DFT results

crystal & case & theory & remark & result \\
\hline
the gas-phase dissociative electron attachment e⁻ + PtOBr2 → PtBr2⁻ + O & - & ωB97M-V//ωB97X-D3(BJ) & not checked against measurements; a ground state's spin is unsure & 0 K thermochemical limit for the reaction -1.29 eV \\
tetragonal (P42/nmc) Hf0.5Zr0.5O2 with Ba on 6.25% of the cation sites and compensating vacancies on 3.12% of the O sites & clamped to the polar phase's (001) plane at -2% biaxial strain, in its own lowest orientation, one quasi-random Hf15Zr15Ba2O62 cell & DFT (LDA) & not checked against measurements; the tetragonal cell is distorted, and is tetragonal only on average & tr(ε_∞)/3 5.27 \\